Calculated properties

1. CuYbSb in No. 194, free carriers (electrons): r²SCAN + spin-orbit coupling (remark: The undoped crystal's own electrons and holes change the coefficient by 10 μV/K or more up to 10²¹ per cm³ at 300 K, up to 10²¹ at 600 K and up to 10²¹ at 900 K, and the second set's often at heavier doping and lower temperature too. Those values hang on the overlap, and on giving electrons and holes the same relaxation time. r2SCAN can close a real gap) absolute Seebeck coefficient S(T = 900 K) at doping level N = 1e+18 cm⁻³ -80 μV K⁻¹, absolute Seebeck coefficient S(T = 900 K) at doping level N = 1e+19 cm⁻³ -80 μV K⁻¹, absolute Seebeck coefficient S(T = 900 K) at doping level N = 1e+20 cm⁻³ -79 μV K⁻¹, absolute Seebeck coefficient S(T = 900 K) at doping level N = 1e+21 cm⁻³ -76 μV K⁻¹
2. GeSe in R-3m, electrons: r²SCAN + spin-orbit coupling (remark: The undoped crystal's own electrons and holes change the coefficient by 10 μV/K or more up to 10¹⁹ per cm³ at 300 K, up to 10²⁰ at 600 K and up to 10²⁰ at 900 K, and the second set's often at heavier doping and lower temperature too. Those values hang on the gap, and on giving electrons and holes the same relaxation time. r2SCAN usually makes a gap too narrow. HSE06 gives these bands a gap of 0.23 eV) absolute Seebeck coefficient S(T = 900 K) at doping level N = 1e+18 cm⁻³ -79 μV K⁻¹, absolute Seebeck coefficient S(T = 900 K) at doping level N = 1e+19 cm⁻³ -97 μV K⁻¹, absolute Seebeck coefficient S(T = 900 K) at doping level N = 1e+20 cm⁻³ -184 μV K⁻¹, absolute Seebeck coefficient S(T = 900 K) at doping level N = 1e+21 cm⁻³ -111 μV K⁻¹
3. CdAg2SiTe2Se2 in No. 5, p-type carriers: HSE06 + spin-orbit coupling absolute Seebeck coefficient S(T = 900 K) at doping level N = 1e+18 cm⁻³ 702 μV K⁻¹, absolute Seebeck coefficient S(T = 900 K) at doping level N = 1e+19 cm⁻³ 508 μV K⁻¹, absolute Seebeck coefficient S(T = 900 K) at doping level N = 1e+20 cm⁻³ 316 μV K⁻¹, absolute Seebeck coefficient S(T = 900 K) at doping level N = 1e+21 cm⁻³ 142 μV K⁻¹
4. BaPbSi2O6 in Cmcm, electrons: HSE06 + spin-orbit coupling absolute Seebeck coefficient S(T = 900 K) at doping level N = 1e+18 cm⁻³ -720 μV K⁻¹, absolute Seebeck coefficient S(T = 900 K) at doping level N = 1e+19 cm⁻³ -521 μV K⁻¹, absolute Seebeck coefficient S(T = 900 K) at doping level N = 1e+20 cm⁻³ -322 μV K⁻¹, absolute Seebeck coefficient S(T = 900 K) at doping level N = 1e+21 cm⁻³ -122 μV K⁻¹
5. CuC2N3 in No. 63, p-type carriers: r²SCAN + spin-orbit coupling absolute Seebeck coefficient S(T = 900 K) at doping level N = 1e+18 cm⁻³ 866 μV K⁻¹, absolute Seebeck coefficient S(T = 900 K) at doping level N = 1e+19 cm⁻³ 667 μV K⁻¹, absolute Seebeck coefficient S(T = 900 K) at doping level N = 1e+20 cm⁻³ 469 μV K⁻¹, absolute Seebeck coefficient S(T = 900 K) at doping level N = 1e+21 cm⁻³ 272 μV K⁻¹
6. AlSiTe3 in No. 162, p-type carriers: r²SCAN + spin-orbit coupling (remark: The undoped crystal's own electrons and holes change the coefficient by 10 μV/K or more up to 10¹⁸ per cm³ at 900 K, and the second set's often at heavier doping and lower temperature too. Those values hang on the gap, and on giving electrons and holes the same relaxation time. r2SCAN usually makes a gap too narrow. HSE06 gives these bands a gap of 1.47 eV) absolute Seebeck coefficient S(T = 900 K) at doping level N = 1e+18 cm⁻³ 709 μV K⁻¹, absolute Seebeck coefficient S(T = 900 K) at doping level N = 1e+19 cm⁻³ 536 μV K⁻¹, absolute Seebeck coefficient S(T = 900 K) at doping level N = 1e+20 cm⁻³ 344 μV K⁻¹, absolute Seebeck coefficient S(T = 900 K) at doping level N = 1e+21 cm⁻³ 175 μV K⁻¹
7. MgCa4S5 in No. 71, p-type carriers: r²SCAN + spin-orbit coupling absolute Seebeck coefficient S(T = 900 K) at doping level N = 1e+18 cm⁻³ 707 μV K⁻¹, absolute Seebeck coefficient S(T = 900 K) at doping level N = 1e+19 cm⁻³ 509 μV K⁻¹, absolute Seebeck coefficient S(T = 900 K) at doping level N = 1e+20 cm⁻³ 315 μV K⁻¹, absolute Seebeck coefficient S(T = 900 K) at doping level N = 1e+21 cm⁻³ 139 μV K⁻¹
8. CdMgTeSe in No. 24, free carriers (electrons): HSE06 + spin-orbit coupling absolute Seebeck coefficient S(T = 900 K) at doping level N = 1e+18 cm⁻³ -417 μV K⁻¹, absolute Seebeck coefficient S(T = 900 K) at doping level N = 1e+19 cm⁻³ -226 μV K⁻¹, absolute Seebeck coefficient S(T = 900 K) at doping level N = 1e+20 cm⁻³ -82 μV K⁻¹
9. BaZn2O3 in Immm, holes: r²SCAN + spin-orbit coupling absolute Seebeck coefficient S(T = 900 K) at doping level N = 1e+18 cm⁻³ 747 μV K⁻¹, absolute Seebeck coefficient S(T = 900 K) at doping level N = 1e+19 cm⁻³ 549 μV K⁻¹, absolute Seebeck coefficient S(T = 900 K) at doping level N = 1e+20 cm⁻³ 351 μV K⁻¹, absolute Seebeck coefficient S(T = 900 K) at doping level N = 1e+21 cm⁻³ 163 μV K⁻¹
10. NaCdAs in Pnma, electrons: HSE06 + spin-orbit coupling absolute Seebeck coefficient S(T = 900 K) at doping level N = 1e+18 cm⁻³ -117 μV K⁻¹, absolute Seebeck coefficient S(T = 900 K) at doping level N = 1e+19 cm⁻³ -103 μV K⁻¹
11. LiBaZr2F11 in I4/m, electrons: HSE06 + spin-orbit coupling (remark: The electrons are so heavy that they may hop rather than move in bands, which the calculation assumes) absolute Seebeck coefficient S(T = 900 K) at doping level N = 1e+18 cm⁻³ -885 μV K⁻¹, absolute Seebeck coefficient S(T = 900 K) at doping level N = 1e+19 cm⁻³ -686 μV K⁻¹, absolute Seebeck coefficient S(T = 900 K) at doping level N = 1e+20 cm⁻³ -488 μV K⁻¹, absolute Seebeck coefficient S(T = 900 K) at doping level N = 1e+21 cm⁻³ -292 μV K⁻¹
12. Y2SiO5 in P21/c, holes: r²SCAN + spin-orbit coupling absolute Seebeck coefficient S(T = 900 K) at doping level N = 1e+18 cm⁻³ 786 μV K⁻¹, absolute Seebeck coefficient S(T = 900 K) at doping level N = 1e+19 cm⁻³ 588 μV K⁻¹, absolute Seebeck coefficient S(T = 900 K) at doping level N = 1e+20 cm⁻³ 390 μV K⁻¹, absolute Seebeck coefficient S(T = 900 K) at doping level N = 1e+21 cm⁻³ 190 μV K⁻¹
13. antifluorite Rb2O, p-type carriers: HSE06 + spin-orbit coupling absolute Seebeck coefficient S(T = 900 K) at doping level N = 1e+18 cm⁻³ 929 μV K⁻¹, absolute Seebeck coefficient S(T = 900 K) at doping level N = 1e+19 cm⁻³ 730 μV K⁻¹, absolute Seebeck coefficient S(T = 900 K) at doping level N = 1e+20 cm⁻³ 532 μV K⁻¹, absolute Seebeck coefficient S(T = 900 K) at doping level N = 1e+21 cm⁻³ 334 μV K⁻¹
14. SnTiSr2O6 in No. 12, p-type carriers: r²SCAN + spin-orbit coupling absolute Seebeck coefficient S(T = 900 K) at doping level N = 1e+18 cm⁻³ 835 μV K⁻¹, absolute Seebeck coefficient S(T = 900 K) at doping level N = 1e+19 cm⁻³ 637 μV K⁻¹, absolute Seebeck coefficient S(T = 900 K) at doping level N = 1e+20 cm⁻³ 439 μV K⁻¹, absolute Seebeck coefficient S(T = 900 K) at doping level N = 1e+21 cm⁻³ 244 μV K⁻¹
15. SrN2H4 in No. 141, p-type carriers: r²SCAN + spin-orbit coupling absolute Seebeck coefficient S(T = 900 K) at doping level N = 1e+18 cm⁻³ 821 μV K⁻¹, absolute Seebeck coefficient S(T = 900 K) at doping level N = 1e+19 cm⁻³ 623 μV K⁻¹, absolute Seebeck coefficient S(T = 900 K) at doping level N = 1e+20 cm⁻³ 424 μV K⁻¹, absolute Seebeck coefficient S(T = 900 K) at doping level N = 1e+21 cm⁻³ 225 μV K⁻¹
16. huntite-type TmAl3B4O12, p-type carriers: r²SCAN + spin-orbit coupling (remark: The holes are so heavy that they may hop rather than move in bands, which the calculation assumes) absolute Seebeck coefficient S(T = 900 K) at doping level N = 1e+18 cm⁻³ 969 μV K⁻¹, absolute Seebeck coefficient S(T = 900 K) at doping level N = 1e+19 cm⁻³ 771 μV K⁻¹, absolute Seebeck coefficient S(T = 900 K) at doping level N = 1e+20 cm⁻³ 572 μV K⁻¹, absolute Seebeck coefficient S(T = 900 K) at doping level N = 1e+21 cm⁻³ 375 μV K⁻¹